DFT results

Q: What does HISS give for an O dangling bond (backed by one Si) near the interface of SiO2 on Si(111) (depth 4.2 Å from interface 1 into amorphous SiO₂, EF at VBM(Si), relative to gas-phase H₂ molecules) (remark: one site in one model; not checked against measurements)?
A: The formation energy from the H-passivated site (charge -1) is 3.15 eV.

Task: estimate the PBEsol on rescaled r2SCAN geometries result for an isolated [100] nanowire with a diameter of 0.43 nm, made of cubic rhodium (Rh) in Fm3̄m (longitudinal transport at 300 K, 4 atoms per period) (remark: not checked against measurements).
Answer: ballistic conductance 4.37 G₀, ballistic conductance per cross-sectional area 2.37 ×10¹⁵ S/m², ratio to the bulk's ballistic conductance per area 0.991, ratio to the bulk's conductivity (at the same constant relaxation time) 0.404 and share of the ballistic conductance in the majority spin channel 31 %

Q: What does r2SCAN on r2SCAN+rVV10 geometries give for a freestanding anatase (I41/amd) TiO₂ (101) slab with 4 cation layers (biaxially strained by -2%, no adsorbates) (remark: not checked against measurements)?
A: The surface energy (mean of both faces, relative to the equally strained crystal) is 0.7 J/m² and the magnitude of the difference between its faces' vacuum levels is 0.01 eV.

Q: What does r2SCAN-D4//ωB97X-D3(BJ) give for the dissociative attachment process e + Si(CF₃)Cl₂ → Cl + Si(CF₃)Cl⁻ in the gas phase (remark: not checked against measurements)?
A: The thermochemical threshold energy at 0 K is 1.62 eV.

Q: What does rev-vdW-DF2 on r2SCAN+rVV10 geometries give for one Sb atom on free-standing monolayer 1H-MoSe2 with two neighbouring empty Se columns (remark: the same calculation in r2SCAN+rVV10 missed its lab check)?
A: The binding energy (at its deepest site, against the free atom, positive if bound) is 3.59 eV, the energy relative to the free atom (at the transition state for passing through) is -2.16 eV, the energy relative to an adatom on the pristine sheet (at its deepest site) is -3.24 eV and the energy relative to an adatom on the pristine sheet (at the transition state for passing through) is -1.81 eV.

Task: estimate the LDA + Kubo-Greenwood on PBEsol geometries result for randomly located oxygen interstitial defects (O_i) in tetragonal copper dialuminide (CuAl₂) in I4/mcm (11.9 defects per 100 lattice sites, static lattice, directionally averaged) (remark: not checked against measurements; a cell changed shape, which a film might not allow).
Answer: residual resistivity 58.5 μΩ cm and residual resistivity per defect concentration 4.9 μΩ cm per % of sites

Q: What does r2SCAN + spin-orbit coupling give for Mo3Ir in Pm-3n (r2SCAN structure) (remark: the lattice has imaginary phonons at 295 K in one or more functionals)?
A: The product ρλ of resistivity and mean free path (constant mean free path) is 11.1 ×10⁻¹⁶ Ω m².

Q: What does r2SCAN+rVV10 give for the reaction [C4H9O3P]H* + Hf(NMe2)4 → [C4H9O3P]Hf(NMe2)3* + HNMe2 (Hf(NMe2)4 = tetrakis(dimethylamido)hafnium) at a full inhibitor layer of butylphosphonic acid (bound by BuPO3H2 → PC4H10O3* + ½ H2; 5.4 per nm²), less one molecule per cell, on pristine Cu(111) (1.48 nm² of surface per supercell) (remark: the reference layer relaxed to a lower form)?
A: The Bader charge of the reacting O atom at the transition state is -1.55 e, the Bader charge of the reacting H atom at the transition state is 0.47 e, the Bader charge of the reacting Hf atom at the transition state is 2.43 e and the Bader charge of the reacting N atom at the transition state is -1.20 e.

Task: estimate the HSE06 result for the point defect Nᵢ in alpha-quartz silica in P3₂21 (total magnetic moment 0 μB for q = +1 and 1 μB for q = 0) (remark: such energies were too low in their lab check).
Answer: vertical emission energy if radiative (electron capture at charge +1) 3.89 eV, vertical photoionization energy (electron release from charge 0) 7.05 eV, vertical emission energy if radiative (hole capture at charge 0) 0.77 eV and vertical photoionization energy (hole release from charge +1) 3.94 eV

Q: What does r2SCAN give for (Zn, Hf)-codoped w-AlN with Zn on 16.7% and Hf on 16.7% of cation sites (zero external stress, random alloy modelled by one Al₃₂Zn₈Hf₈N₄₈ SQS, no domain walls) (remark: not checked against measurements)?
A: The piezoelectric constant e33 is 2.03 C/m², the piezoelectric constant e31 is -0.63 C/m², the piezoelectric constant e15 is -0.28 C/m² and the piezoelectric constant e31,f of a clamped film is -1.55 C/m².

Task: estimate the HSE06 result for the point defect Ir_Ga in beta-gallium oxide (Wyckoff position 4i, 6-fold coordinated by O, average bond length 2.00 Å).
Answer: distance from the Ir atom to its nearest neighbour, O (charge +2) 1.91 Å, displacement of the Ir atom from the lattice site (charge +2) 0.05 Å, distance from the Ir atom to its nearest neighbour, O (charge +1) 1.96 Å, displacement of the Ir atom from the lattice site (charge +1) 0.06 Å, distance from the Ir atom to its nearest neighbour, O (charge 0) 2.03 Å and displacement of the Ir atom from the lattice site (charge 0) 0.08 Å

Task: estimate the PW6B95-D3(BJ)//ωB97X-D3(BJ) result for MoO₂F₂ + SiH₂Cl₂ → MoO(SiH₂ClO)ClF₂ (addition, gas phase) (remark: not checked against measurements).
Answer: activation enthalpy at 298 K (from separated reactants, singlet path) 47.9 kJ/mol

Task: estimate the transition-state theory on r2SCAN+rVV10 result for H2 adsorbed on TiN(111), with a full layer of F in the places of the next N (0.93 nm² cell, gas at 10 Pa) (remark: not checked against measurements).
Answer: log10 of the equilibrium fractional coverage by the intact molecule, ignoring reactions (250 °C) -6.6

Task: estimate the LAK on r2SCAN geometries result for an O atom (bonded to 3 Ga; 2.62 Å from the defect) at an O vacancy holding two H (charge +2; as one H on metal and a hydroxyl; the missing O was bonded to 1 In and 3 Ga; nearest metals Ga at 1.9 Å, Ga at 2.2 Å, Ga at 2.3 Å, In at 2.5 Å and Ga at 3.6 Å) in amorphous InGaO_x (In/Ga = 1/5) (remark: such values missed their lab check; a learned potential made the glass).
Answer: quadrupole coupling C_Q of ¹⁷O 5.88 MHz

Q: What does transition-state theory on HSE06//r2SCAN+rVV10 with r2SCAN+rVV10's prefactor give for a single H adatom on clean AlN(101̄0) (remark: the same calculation in r2SCAN+rVV10 missed its lab check on barriers; the prefactor is assumed, and may be tenfold off)?
A: The rate per path of hopping in the second easiest direction (25 °C) is 1.4e-20 s⁻¹, the rate per path of hopping in the second easiest direction (100 °C) is 6.6e-14 s⁻¹, the rate per path of hopping in the second easiest direction (250 °C) is 2.8e-06 s⁻¹ and the rate per path of hopping in the second easiest direction (400 °C) is 0.050 s⁻¹.

Task: estimate the ωB97M-V/C-PCM//B3LYP-D4 result for the reaction SiHF₂(SiH₃) + H₂O₂ → SiHF₂(OSiH₃) + H₂O in aqueous solution (1 molar in pure water, molecules treated as undissociated, explicit solvent omitted) (remark: checked against only a few measurements).
Answer: Gibbs energy of reaction at 25 °C -554.6 kJ/mol

Task: estimate the transition-state theory on r2SCAN+rVV10 result for H2 adsorbed on amorphous MoO3 with 4.1 OH per nm² (a model of molybdenum's native oxide), carrying the product of Mo(CO)6 → Mo(CO)5* + CO (10 Pa gas pressure, 1.46 nm² cell) (remark: not checked against measurements; one patch of a glass that a learned potential made; the precursor's own reaction is doubtful).
Answer: log10 of the equilibrium fractional coverage by the intact molecule, ignoring reactions (250 °C) -7.9

Q: What does HSE06 give for In-doped wurtzite ZnO with In on 12.5% of cation sites and charge-compensating vacancies on 6.25% of cation sites (relaxed lattice parameters and positions (zero stress), one Zn₃₉In₆O₄₈ SQS, no configurational averaging) (remark: this method missed its lab check)?
A: The calculated band gap (counting any defect levels) is 2.2 eV.

Q: What does rev-vdW-DF2 give for a 5-layer stack of MoS2 in AbA BcB AbA BaB CbC stacking (stacking listed bottom to top, anions in uppercase) (remark: not checked against measurements)?
A: The spacing between the facing atomic planes of layers 1 and 2 (from the bottom) is 3.018 Å, the spacing between the facing atomic planes of layers 2 and 3 (from the bottom) is 3.018 Å, the spacing between the facing atomic planes of layers 3 and 4 (from the bottom) is 3.041 Å and the spacing between the facing atomic planes of layers 4 and 5 (from the bottom) is 3.018 Å.

Q: What does HSE06 on r2SCAN geometries give for an O atom (neighbours Ga at 1.88 Å (which has 4 O), Zn at 2.03 Å (4 O), In at 2.24 Å (5 O), In at 2.30 Å (5 O); 3.74 Å from the defect) at an O vacancy holding two H (charge +1; as H2; the missing O was bonded to 2 In and 1 Ga; nearest metals In at 2.1 Å, Ga at 2.3 Å, In at 3.0 Å, Ga at 3.7 Å and Ga at 3.8 Å) in amorphous InGaZnO₄ (a-InGaZnO₄) (remark: a learned potential made the glass; it may ionize in a larger cell; this form is never the stable one in HSE06)?
A: The net s spin on the atom (in its PAW sphere) is 0.008 electrons and the net p spin on the atom (in its PAW sphere) is 0.030 electrons.

Task: estimate the ωB97M-V//ωB97X-D3(BJ) result for the gas-phase dissociation AlH3(PMe3) → AlH3 + PMe3 (remark: not checked against measurements).
Answer: bond dissociation energy at 0 K 1.07 eV

Task: estimate the r2SCAN ΔSCF on r2SCAN+rVV10 geometries result for a surface Ni atom (bonded to H and 4 Si, and to Si of the adsorbate; 0.2 Å above the adsorbate-free surface's top heavy atom; one of 2 alike) beside intact adsorbed Si2H6 on clean (010) face of orthorhombic NiSi (Pnma, shortest axis b) (coverage 0.89 × 10¹⁴ cm⁻²) (remark: its lab check passed, but had no case like this; the thin slab distorts; the surface is metastable, as it has a lower form; its calibration, in a metal, may not carry over; at best metastable, as a reacted form is lower).
Answer: core-level Ni 2p3/2 binding energy (from the Fermi level, calibrated to one measured line) 853.47 eV

Q: What does B2GP-PLYP-D3(BJ)//ωB97X-D3(BJ) give for the TaO₂⁺ + OH + 2e⁻ channel in electron ionization of gas-phase TaO₂(OH) (remark: not checked against measurements)?
A: The thermochemical threshold energy at 0 K is 13.46 eV.

Q: What does ωB97M-V//ωB97X-D3(BJ) give for the gas-phase ion-pair formation e⁻ + CoCl(CO) → CoCl⁻ + CO⁺ + e⁻ (remark: not checked against measurements)?
A: The thermochemical threshold energy at 0 K is 14.42 eV.

Q: What does a mean-field microkinetic model on r2SCAN+rVV10//rev-vdW-DF2 (worse than guessing on published processes) give for thermal ALD of Mo on Mo(110) from Mo(CH2CHCH2)4, then (CH3)3CNH2 (doses: 10 Pa for 2 s then 100 Pa for 10 s, with 5 s purges) (remark: this model missed its lab check; the precursor already loosens a ligand as it lands; the model has no sink for the precursor's carbon, so any that stays limits growth; no growth of Mo, with solid C favoured; that may be false, as this functional puts deposition too far uphill)?
A: The net Mo growth per cycle (100 °C) is 0.00 atoms/nm², the net Mo growth per cycle (200 °C) is 0.00 atoms/nm², the net Mo growth per cycle (300 °C) is 0.00 atoms/nm² and the net Mo growth per cycle (400 °C) is 0.00 atoms/nm².

Task: estimate the ωB97M-V/SMD//B3LYP-D4 result for the aqueous cleavage of the Si-O bond of Si(CH3)2(CH2OC(O)(C(CH3)(=CH2)))-OCH2CH3 by OH⁻ (with 3 extra explicit water molecules and 1 M etchant, via an associative route) (remark: this method missed its lab check).
Answer: Gibbs energy of the reactant complex relative to the separated reactants (25 °C) 29.3 kJ/mol, Gibbs energy of the first transition state relative to the separated reactants (Si-O forms and H transfer, 25 °C) 53.8 kJ/mol, Gibbs energy of the intermediate relative to the separated reactants (adduct, 25 °C) 42.8 kJ/mol, Gibbs energy of the second transition state relative to the separated reactants (Si-O breaks, 25 °C) 55.5 kJ/mol and Gibbs energy of the product complex relative to the separated reactants (25 °C) -2.7 kJ/mol

Task: estimate the PBE0-D3(BJ)//ωB97X-D3(BJ) result for the ionizing collision of an electron with a free SeO₂Cl molecule producing SeO₂ + Cl⁺ + 2e (remark: not checked against measurements).
Answer: thermochemical threshold energy at 0 K 13.84 eV

Q: What does rev-vdW-DF2 give for CH₃CH₂CH/MoSi₂(101̄1) (hexagonal phase, Si termination) (remark: this method missed its lab check)?
A: The formation energy (against CH4(g) and H2(g)) is 1.51 eV.

Q: What does harmonic transition-state theory on RPBE//rev-vdW-DF2 give for the reaction CN* → C* + N* on Al/Co-terminated CoAl(110)?
A: The log10 of the forward rate constant in s⁻¹ (200 °C) is -10.9, the log10 of the forward rate constant in s⁻¹ (300 °C) is -6.9, the log10 of the forward rate constant in s⁻¹ (400 °C) is -4.0 and the log10 of the backward rate constant in s⁻¹ (300 °C, per site at unit coverages) is -3.0.

Task: estimate the vdW-DF2 result for the C₂H₂/CoSi₂(111) adsorption system, bare substrate with Si-Co-Si trilayer termination (molecular adsorbate, areal density 0.91 nm⁻²) (remark: not checked against measurements).
Answer: adsorption energy (negative if bound) -1.59 eV

Q: What does r2SCAN+rVV10//rev-vdW-DF2 give for the reaction Ru(C6H6)(chd)* → Ru(C6H6)* + chd* on Ru(0001) precovered with 5.0 O per nm² (1.59 nm² cell, chd: 1,3-cyclohexadiene) (remark: the same calculation in rev-vdW-DF2 missed its lab check on clean surfaces' barriers; the path may rise further; any barrier to entering the layer is left out; only an estimate, as no saddle converged)?
A: The energy of the transition state relative to the gas-phase reactant is -0.77 eV.

Task: estimate the TASK on r2SCAN geometries result for InGaZnO₄:Si (R3m, 11.1% substitution on the Ga site, [Si] = 1.4×10²¹ cm⁻³) (Ga/Zn layer-ordered crystal, periodic neutral dopants, pristine r2SCAN cell, no SOC) (remark: not checked against measurements).
Answer: Fermi level above the conduction band edge (undoped host with as many electrons in rigid bands) 1.249 eV and density of states at the Fermi level (undoped host with as many electrons in rigid bands) 2.1e+21 per eV per cm³